With DFT (r2SCAN), we obtain for KInTe2 (I-4m2) a ρ of 4.61 g/cm^3, an E$_{compound}$ − E$_{competing}$ phases of 54 meV per atom and a cohesive energy E$_{c}$ of 2.79 eV/atom.
With r2SCAN+rVV10, we obtain for orthorhombic CsB$_{3}$O$_{5}$ (P2$_{1}$2$_{1}$2$_{1}$, #19) a bulk modulus B$_{0}$ of 33 GPa.
With hybrid DFT (HSE06), we obtain for cubic NaLiS (P$\bar{4}$3m, #215) a computed band-gap energy of 4.20 eV.
Calculations on monoclinic CeVB$_{3}$ (P2$_{1}$/m, #11) with DFT (r2SCAN) yield a formation energy of -0.66 eV/atom.
With r2SCAN+U, we obtain for FeMn2MoO6 (R3, #146) a ρ of 5.36 g/cm^3 and an E$_{compound}$ − E$_{competing}$ phases of 48 meV per atom.
With DFT-PBE, we obtain for rhombohedral Al$_{3}$VO$_{6}$ (R$\bar{3}$, #148) an elastic shear modulus of 132 GPa and a Young's modulus of 331 GPa.
With DFT-PBE, we obtain for tetragonal Ta$_{4}$ReNi$_{4}$Os (P4mm, #99) a ρ of 15.32 g/cm^3, an E$_{compound}$ − E$_{competing}$ phases of 10 meV per atom, a cohesive energy E$_{c}$ of 7.13 eV/atom and a DOS at E$_{F}$ of 0.46 per eV per atom.
Calculations on Na3LiIrO4 (P-1) with DFT (r2SCAN) yield a max. atomic moment of 1.18 μ_B, a magnetization of 0.00 T and a magnetic energy difference ΔE = E$_{other}$ − E$_{FM}$ (lowest-energy other order) of -9 meV per magnetic atom.